Calculated properties

| Crystal | Symmetry | Method | Remark | E − E(Cm ordering) [meV atom⁻¹] |
|---|---|---|---|---|
| ordered W0.5Mo0.5N | Pnnm, no. 58 | PBE | doubtful: it includes the strain energy of another functional's geometry | 9.432 |